Computed values

Formula & Symmetry & Case & Method & Remark & Electron band mass [m₀] \\
\hline
C6H6O7 & P2_12_12_1 & 2 GPa & DFT (LDA) & doubtful & 5.09 \\
Al5Ga3P7As & R3m & - & TM & - & 0.35 \\
C12H10N2Te2 & P1 & - & r2SCAN+D3(BJ)-ATM+SOC & doubtful: the cell isn't fully relaxed & 3.96 \\
ZrHfIn2F10 & Cm & - & LMBJ & doubtful & 8.06 \\
SnCdPb2Te4 & R-3m & - & DFT-HSE06 & - & 0.13 \\
AlCsAsH & P3m1 & +1.6% equibiaxial strain in (0001) & DFT-r2SCAN & - & 0.19 \\
GaZnAgS3 & Cm & +2% biaxial strain parallel to (001), zero out-of-plane strain & DFT-r2SCAN & - & 0.18 \\
delafossite CuScO2 & R-3m & - & DFT-PBEsol & - & 0.66 \\
Na3SeO4F & I4/mcm & - & DFT (LDA) & - & 0.61 \\
Bi4Cu3La3 & I-43d & - & EV93 & doubtful: the gap is so narrow that the bands may be inverted & 0.25 \\
C7H7BrN2S & P-1 & 2 GPa & rVV10 & doubtful & 2.37 \\
SrTa2O6 & P-31m & -1.2% biaxial strain in the (10-10) plane & MS0 & doubtful & 1.66 \\
BiIrS & P2_13 & uniaxial strain ε = -3.6% along [001] & TASK & - & 0.41 \\
MgRaPH & P3m1 & - & SCAN+rVV10 & - & 0.37 \\
PbBaTe2 & P4/mmm & - & DFT-HSE06 & - & 0.16 \\
YHCl2 & P63/mmc & +1% uniaxial strain along [1-100] & r2SCAN+D3(BJ) & - & 1.66 \\